Calculated properties

Task: estimate the GGA-PBEsol result for a BiZr₈(001) slab (I4/mmm) (8.4 Å film).
Answer: specific surface energy 1.61 J/m^2

Q: What does DFT-LDA give for a Sc₈Te(101̄0) slab (P6̄2m) (21.7 Å film) (remark: doubtful: it includes the strain energy of another functional's geometry)?
A: The specific surface energy is 1.57 J/m^2.

Q: What does GGA-PBEsol give for the (010) surface of NbW3Mo6 (P21/m) (6.7 Å film)?
A: The specific surface energy is 3.31 J/m^2.

Q: What does GGA-PBEsol give for an Ag₂AlBa(112̄0) slab (R3̄m) (11.4 Å film)?
A: The specific surface energy is 0.85 J/m^2.

Q: What does BEEF-vdW give for an InRh₂U₂(100) slab (P4/mbm) (7.5 Å film) (remark: doubtful: it includes the strain energy of another functional's geometry)?
A: The specific surface energy is 1.50 J/m^2.

Task: estimate the HSE12s result for a HfSi₃Ta₄(101) slab (I4/mcm) (11.3 Å film) (remark: doubtful: it includes the strain energy of another functional's geometry).
Answer: specific surface energy 2.10 J/m^2

Q: What does AM05 give for a monoclinic wolframite-type cupric tungstate(001) slab (P2/c) (7.5 Å film) (remark: not the ground state; doubtful: it includes the strain energy of another functional's geometry)?
A: The specific surface energy is 0.85 J/m^2.

Task: estimate the optB88-vdW result for a Rh₃Ta(0001) slab (P6₃/mmc) (8.8 Å film) (remark: doubtful: it includes the strain energy of another functional's geometry).
Answer: specific surface energy 2.58 J/m^2

Task: estimate the GGA-PBEsol result for a Mo₃Sb₂V₃(101̄0) slab (R32) (4.1 Å film).
Answer: specific surface energy 1.98 J/m^2

Q: What does MS1 give for an alpha-IrV(100) slab (11.5 Å film) (remark: doubtful: it includes the strain energy of another functional's geometry)?
A: The specific surface energy is 3.62 J/m^2.

Task: estimate the optB88-vdW result for the (010) surface of Ba6O5F (C2/m) (5.8 Å film) (remark: doubtful: it includes the strain energy of another functional's geometry).
Answer: specific surface energy 1.49 J/m^2

Task: estimate the HISS result for the (10-10) surface of Zr2NiZn3 (P63/mmc) (4.4 Å film) (remark: doubtful: it includes the strain energy of another functional's geometry).
Answer: specific surface energy 1.67 J/m^2

Task: estimate the r²SCAN result for a Co₂Ni₃(101) slab (I4/mmm) (9.7 Å film).
Answer: specific surface energy 2.58 J/m^2

Task: estimate the GGA-PBEsol result for a BaIn₂Mg₂Sr₂(112̄0) slab (R3̄m) (10.4 Å film).
Answer: specific surface energy 0.65 J/m^2

Task: estimate the HISS+SOC result for an AlCuIrTi(110) slab (F4̄3m) (10.7 Å film) (remark: doubtful: it includes the strain energy of another functional's geometry).
Answer: specific surface energy 1.95 J/m^2

Task: estimate the r²SCAN result for a LiO₆Si₂V(001) slab (C2/c) (9.9 Å film).
Answer: specific surface energy 1.40 J/m^2